DFT results

## TiMg2GeO6 in R3, #146
DFT (r2SCAN) results
hole mass (harmonic mean over directions): 1.578 m_e
energy of mixing from MgTiO3 and MgGeO3 in the R-3 structure: 24.66 meV/atom